Simulation summary

When a Hg dopant on an Al site in aluminum nitride (charge 0, spin 1/2, about C3v symmetry, nucleus: Al with 4 N at 1.89 to 1.90 Å, 2.78 Å from the atom with the most spin) is calculated with PBEsol on HSE06 geometries, the ²⁷Al quadrupolar coupling constant is 1.62 MHz and the integrated spin magnetization in the atom's Voronoi volume is 0.000 electrons.